Calculated properties

Within optB88-vdW, Ga substituting for Zn (site 2 of 3) in BaZn5 (space group Cmcm) (1 in 20) (remark: doubtful: it includes the strain energy of another functional's geometry) is found to have a substitution energy of -0.09 eV.
A tin-for-gallium substitution (Sn_Ga) (5-fold site) in gallium oxide (space group R3m) (1 in 14) was studied in r2SCAN (remark: doubtful: two programs disagree under PBEsol), where its substitution energy equals 3.26 eV.
Within r²SCAN+rVV10, a beryllium-for-selenium substitution (Be_Se) (site 2 of 2) in epsilon-indium monoselenide (1 in 16) (remark: doubtful) is found to have a substitution energy of 4.24 eV.
A lutetium-for-barium substitution (Lu_Ba) (6-fold site) in palmierite-type Ba₃Nb₂O₈ (1 in 12) was studied in PBEsol (remark: doubtful: it includes the strain energy of another functional's geometry), where its substitution energy equals 2.03 eV.
A chlorine-for-sulfur substitution (Cl_S) (next to 4 Ba and 2 La) in Ba₅La₃S₈ (space group R3̄m) (1 in 16) was studied in BLYP (remark: doubtful: it includes the strain energy of another functional's geometry), where its substitution energy equals 0.79 eV.
Within HSE06, a scandium-for-yttrium substitution (Sc_Y) (site 2 of 2) in Y₆As₅S (space group C2/m) (1 in 18) (remark: doubtful: it includes the strain energy of another functional's geometry) is found to have a substitution energy of 0.61 eV.
A selenium-for-boron substitution (Se_B) (site 4 of 4) in W₃CrB₄ (space group P1) (1 in 16) was studied in HSE06, where its substitution energy equals 5.34 eV.
Within HSE06+D3(BJ), an iodine-for-selenium substitution (I_Se) (site 1 of 3) in Pt₅S₅Se₃Te₂ (space group P3m1) (1 in 9) (remark: doubtful: it relaxed to a cell whose proportions differ from the given one's by over 8%) is found to have a substitution energy of 0.64 eV.
An indium-for-tin substitution (In_Sn) in PtNi₅Sn₂ (space group I4/mmm) (1 in 8) was studied in PBEsol, where its substitution energy equals 0.50 eV.
Within PBEsol, an arsenic-for-tellurium substitution (As_Te) in Cu₃VS₃Te (space group R3m) (1 in 4) is found to have a substitution energy of 1.02 eV.
Within rVV10, a tellurium-for-iodine substitution (Te_I) in antimony sulfoiodide (space group C2/m) (1 in 12) is found to have a substitution energy of 1.78 eV.
Within PBEsol, Si substituting for C (site 1 of 2) in Hf8C4N (space group R-3m) (1 in 8) is found to have a substitution energy of 2.57 eV.
A silicon-for-arsenic substitution (Si_As) (site 2 of 2) in Ga₅N₂PAs₂ (space group R3m) (1 in 8) was studied in PBEsol (remark: doubtful), where its substitution energy equals 0.83 eV.
Within r²SCAN+SOC, a lead-for-tantalum substitution (Pb_Ta) in alpha-tantalum hemicarbide (space group P3̄m1) (1 in 18) (remark: doubtful: it includes the strain energy of another functional's geometry) is found to have a substitution energy of 5.27 eV.
An indium-for-silicon substitution (In_Si) (5-fold site) in Ca₂Zn₄GeSi₃ (space group C222) (1 in 9) was studied in vdW-DF2 (remark: doubtful: it includes the strain energy of another functional's geometry), where its substitution energy equals 0.42 eV.
Ru substituting for Al in Al6Ge5 (space group R-3c) (1 in 24) was studied in HSE06 (remark: doubtful: it includes the strain energy of another functional's geometry), where its substitution energy equals 1.16 eV.
A copper-for-nickel substitution (Cu_Ni) in Ca₄Ni (space group R3̄m) (1 in 7) was studied in r2SCAN, where its substitution energy equals -0.01 eV.
Within r²SCAN+rVV10, Sn substituting for V (site 1 of 2) in SrNb2V2O11 (space group Cm) (1 in 4) is found to have a substitution energy of 6.50 eV.
A mercury-for-copper substitution (Hg_Cu) in CaLaCuTe₃ (space group Cmcm) (1 in 6) was studied in r2SCAN (remark: doubtful), where its substitution energy equals 1.17 eV.
Te substituting for Cl in BaH2O7Cl2 (space group C2/c) (1 in 4) was studied in AM05 (remark: doubtful: it includes the strain energy of another functional's geometry), where its substitution energy equals -1.61 eV.
A lanthanum-for-calcium substitution (La_Ca) in Ca₂YCu₄Ge₄ (space group C2/m) (1 in 6) was studied in WC (remark: doubtful: it includes the strain energy of another functional's geometry), where its substitution energy equals -0.43 eV.
An iodine-for-selenium substitution (I_Se) (next to 1 Ca and 3 Mo) in CaMo₆Se₈ (space group R3̄) (1 in 16) was studied in HSE06 (remark: doubtful: it includes the strain energy of another functional's geometry), where its substitution energy equals 0.74 eV.
Within HSE06, a nitrogen-for-carbon substitution (N_C) (next to 2 Ge and 2 Sn) in SnGe₅C₂ (space group Cm) (1 in 8) (remark: doubtful: it includes the strain energy of another functional's geometry) is found to have a substitution energy of 0.01 eV.
Within SevenNet-0 (machine-learned potential), Bi substituting for Sn in La4Ag3Sn (space group I4/mmm) (1 in 4) is found to have a substitution energy of -0.33 eV.